Calculated properties

With RPBE//r2SCAN+rVV10, we obtain for the etch step (*O)3Si(OH) + HF(g) + NH3(g) → (*O)3SiF + H2O(g) + NH3(g) (HF replacing OH, with NH3 as the proton's relay) on α-cristobalite SiO2(101) with 4.9 single silanols per nm² (1.63 nm² cell) (remark: not checked against measurements; a proton is already shared or passed in the adsorbed state; other bonds change too) an E_ads of both molecules together before reaction (negative if bound) of -1.02 eV.
With DD-RSH-CAM, we obtain for a Rh dopant on a Ta site (RhTa) in LiNbO3-type LiTaO3 a d_min(Rh–O), q = -1 of 1.93 Å, an off-centre displacement of the Rh atom at charge -1 of 0.08 Å, a d_min(Rh–O), q = -2 of 2.01 Å, an off-centre displacement of the Rh atom at charge -2 of 0.11 Å, a d_min(Rh–O), q = -3 of 2.05 Å and an off-centre displacement of the Rh atom at charge -3 of 0.09 Å.
With ωB97M-V/SMD//B3LYP-D4, we obtain for the aqueous cleavage of the Sn-O bond of Sn(CH3)(OH)2-OSn(OH)2CH3 (a cluster model of a tin-oxo resist) by H3PO4 (3 further explicit waters, etchant at 1 mol/L, a path on which the metal first binds the new group) (remark: this method missed its lab check; a deeper minimum may come first, from which it would be higher; rough, as its top isn't a saddle; the metal has fewer neighbors than in many solids, so may react far more easily than its film; the metal may hold too few waters; ωB97M-V's barriers on metals are below measured ones; forms with a further bridge, which can be much lower, were left out) a Gibbs free energy barrier at 25 °C (largest rise from the reactants or any preceding minimum) of 26.2 kJ mol⁻¹.
Calculations on an ordered monolayer of the phosphonic acid C7H9O3P (R-PO(OH)2 → RPO3H* + ½ H2, R = benzyl) on bare Ta(110) surface with rev-vdW-DF2 (remark: this kind of calculation missed its lab check) yield an optimal packing density among 3.72, 4.35 and 5.21 (lowest energy per molecule) of 3.72 molecules/nm².
With HSE06 on r2SCAN geometries, we obtain for an In atom (with a share of the trapped electrons; neighbours O at 2.11, 2.15, 2.15 and 2.21 Å; nearest metal In at 2.86 Å; 3.98 Å from the defect) at interstitial H (charge -1; as a hydroxyl; nearest metals In at 2.5 Å, In at 2.6 Å, In at 2.8 Å, In at 3.0 Å and In at 3.3 Å) in amorphous In-Ga mixed oxide with a molar In-to-Ga ratio of 3:1 (remark: such values missed their lab check, which had only other elements; a learned potential made the glass; it may ionize in a larger cell; metals trap two of the electrons, and in HSE06 such forms are almost never as stable as charge +1) a QCC C_Q for In-115 of 251 MHz and an electric field gradient asymmetry parameter of 0.58.
Calculations on Se-doped BP (F-43m, 6.7×10²⁰ cm⁻³, 1.56% of P sites substituted) (periodic dopants in the neutral charge state, lattice vectors of the r2SCAN-relaxed undoped host, spin-orbit effects omitted) with HSE06 on r2SCAN geometries (remark: not checked against measurements) yield an E_F − E_C (undoped host with the same number of electrons in jellium) of 0.201 eV.
Calculations on Co (P63/mmc, No. 194) (fully relaxed (0001)[2-1-10] shear deformation) with RPBE yield a Cauchy shear stress at 1.4% shear strain of 1.27 GPa, a Cauchy shear stress at 3.5% shear strain of 3.09 GPa, a Cauchy shear stress at 7% shear strain of 5.65 GPa and a Cauchy shear stress at 10.5% shear strain of 7.30 GPa.
Calculations on the activated complex of the bimolecular gas-phase abstraction in which SiHCl3 and GeH3 react to form SiHCl2 and GeH3Cl (reaction path with spin multiplicity 2) with ωB97X-D3(BJ) yield a d(Si–Cl) of the breaking bond of 2.40 Å, an order of the breaking silicon-chlorine bond from Mayer analysis of 0.61, a length of the forming Ge–Cl bond of 2.38 Å and a Mayer bond order between the bond-forming Ge and Cl atoms of 0.62.
With r2SCAN meta-GGA, we obtain for C_Si near the SiO2/4H-SiC polar-face interfaces (model 3) (C-coordinated site (CN = 4) in 4H-SiC, d = 1.6 Å from interface 2, (000-1) C face in contact with SiO2) (remark: one site in one model; one charge is only metastable; includes a wider rearrangement of the stack; the same calculation in HSE06 missed its lab check) an ε(0/-2) − E_VBM, 4H-SiC of 2.83 eV.
With r2SCAN on HSE06 geometries, we obtain for Hf on Mg's site in MgO (Fm-3m) (charge +1, spin 1/2, about D4h symmetry, nucleus: O with 1 Hf at 2.08 Å and 5 Mg at 2.14 to 2.17 Å, 2.08 Å from the atom with the most spin, mean of 2 alike) a ¹⁷O quadrupole coupling constant of 0.79 MHz and an integrated spin magnetization in the atom's Voronoi volume of 0.005 electrons.
With optB86b-vdW, we obtain for monolayer GaSe-type AlSe on a polar monolayer of CuInP2Se6 (√3×√3 on 1×1 cells, rotated by 30°, the polar layer strained to fit, the polar layer's dipole towards GaSe-type AlSe, which lies on its side with the Cu) (remark: not checked against measurements; sensitive to the choice of valence shells) an interlayer binding energy E_b of 20.35 meV Å⁻² and a spacing of the atomic planes bounding the van der Waals gap of 3.230 Å.
Calculations on a Zr atom (bonded to 4 N, and to N of the surface) of intact adsorbed Zr(NEtMe)4 on clean c-TaN(100) with a distorted structure (at a coverage of 0.65/nm²) with r2SCAN ΔSCF on r2SCAN+rVV10 geometries (remark: not checked against measurements; the thin slab distorts; the surface is metastable, as it has a lower form; the slab is probably too thin, so it may be 0.4 eV off; less sure for a transition metal in a compound) yield a core-level Zr 3d5/2 binding-energy shift (relative to Zr bonded to 4 N in gaseous Zr(NEtMe)4, after adding the adsorbate-free surface's work function) of -1.34 eV, an initial-state part of the Zr 3d5/2 shift (relative to Zr bonded to 4 N in gaseous Zr(NEtMe)4, after adding the adsorbate-free surface's work function) of 1.53 eV and a final-state (screening) part of the Zr 3d5/2 shift (relative to Zr bonded to 4 N in gaseous Zr(NEtMe)4, after adding the adsorbate-free surface's work function) of -2.87 eV.
Calculations on BaZrO3 (perovskite, 8 f.u.) with 1 La-for-Ba and 1 Na-for-Ba substitutions (most stable configuration found, fully relaxed, P-4m2 symmetry, pseudocubic a ≤ b ≤ c) with PBEsol on r2SCAN+rVV10 geometries (remark: not checked against measurements) yield an average barium Born charge along a of 2.65 e, a mean Born effective charge Z*_bb of Ba of 2.65 e, a mean Born effective charge Z*_cc of Ba of 2.82 e, an average sodium Born charge along a of 1.22 e, a mean Born effective charge Z*_bb of Na of 1.22 e and a mean Born effective charge Z*_cc of Na of 1.30 e.
Calculations on a Cu dopant on a Mg site (CuMg) in MgZnSe2 (P-4m2, No. 115) (ordered alloy) with HSE06 hybrid DFT (remark: this method missed its lab check on levels) yield an emission FWHM at 300 K for electron capture in charge state 0 of 0.28 eV.
With PBE0-D3(BJ)/SMD//B3LYP-D4 with no outer waters, we obtain for the aqueous equilibrium [Hf(OH)4(H2O)2] + C4H4O4 + H2O ⇌ [Hf(C4H2O4)(OH)2(H2O)5] (ligand, in any protonation state: maleate) (remark: not checked against measurements, and ωB97M-V/SMD's mean absolute error on binding constants is 9.3 log units) a log10 equilibrium constant (25 °C) of 2.7.
With rev-vdW-DF2, we obtain for HCHO adsorbed on CH2CHCHCH2-precovered Mo(110) with 1.8 CH2CHCHCH2 per nm² (lateral cell area: 1.12 nm²) (remark: the layer has a lower arrangement that the search missed) a minimum adsorbate–surface C–Mo distance of 2.29 Å, a minimum adsorbate–surface H–Mo distance of 2.07 Å, a minimum adsorbate–surface O–Mo distance of 2.09 Å, a maximum C–H bond distance in the adsorbate of 1.15 Å and an intramolecular C–O bond length of the adsorbed species of 1.43 Å.